Computed values

1T-vanadium disulfide, -1.2% uniaxial strain along [11-20] / r2SCAN+D3(BJ) / lattice constant a: 3.239 Å / lattice constant c: 5.727 Å / density: 3.696 g/cm³ / mean distance to the nearest neighbour: 2.345 Å / shortest distance from V to its first shell of neighbours: 2.345 Å / longest distance from V to its first shell of neighbours: 2.355 Å; vs experimental value: unstrained VS2 (P-3m1): a = 3.22, c = 5.75 Å
AgSbSe in Pnma / DFT (r2SCAN) / lattice constant a: 12.83 Å / lattice constant b: 4.337 Å / lattice constant c: 6.360 Å / density: 5.791 g/cm³ / mean distance to the nearest neighbour: 2.596 Å
Pt2AgAu in P2/m, -1% biaxial strain in the (001) plane / DFT (r2SCAN) / lattice constant a: 4.813 Å / lattice constant b: 2.774 Å / lattice constant c: 5.041 Å / density: 18.05 g/cm³ / mean distance to the nearest neighbour: 2.774 Å / shortest distance from Ag to its first shell of neighbours: 2.774 Å
LiTiIrSi in F-43m / DFT (r2SCAN) / lattice constant a: 5.955 Å / density: 8.651 g/cm³ / mean distance to the nearest neighbour: 2.579 Å / mean distance from Si to its 8 nearest neighbours: 2.579 Å
CaMgTl2I6 in Pm / r2SCAN+rVV10 / lattice constant a: 9.041 Å / lattice constant b: 4.454 Å / lattice constant c: 9.720 Å / density: 5.277 g/cm³ / mean distance to the nearest neighbour: 3.056 Å / β of the conventional cell: 96.99 °
Lu2HfN3 in P-3m1 / DFT (r2SCAN) / lattice constant a: 3.282 Å / lattice constant c: 8.087 Å / density: 12.56 g/cm³ / mean distance to the nearest neighbour: 2.301 Å / mean distance from Hf to its 6 nearest neighbours: 2.271 Å
ordered ZnS0.25Se0.5Te0.25 in I-42m, -2% uniaxial strain along [001] / DFT (r2SCAN) / lattice constant a: 5.753 Å / lattice constant c: 11.17 Å / density: 5.203 g/cm³ / mean distance to the nearest neighbour: 2.408 Å / shortest distance from Te to its first shell of neighbours: 2.609 Å / longest distance from Te to its first shell of neighbours: 2.609 Å
Pb3S2Te in P-3m1 / DFT (PBEsol) / lattice constant a: 4.299 Å / lattice constant c: 10.53 Å / density: 8.012 g/cm³ / mean distance to the nearest neighbour: 3.005 Å